First-principles data

With TASK, we obtain for V_O near the a-HfO2/a-SiO2 interface (z = 0.3 Å into a-HfO2 (z = 0 at interface 1), bonding neighbors: 1 Hf, 1 Si) (remark: one site in one model; a lower structure may be missing; the same calculation in HSE06 missed its lab check) a thermodynamic transition level ε(+2/0) relative to the valence band maximum of amorphous HfO2 of 2.87 eV.

With HISS, we obtain for V_O near the a-HfO2/a-Al2O3 interface (3-coordinated site (all Hf) in amorphous HfO2, 4.1 Å away from interface 2) (remark: one site in one model; the glass itself may hold the carrier; a lower structure may be missing; the same calculation in HSE06 missed its lab check) a thermodynamic transition level ε(+2/+1) relative to the valence band maximum of amorphous HfO2 of 5.42 eV.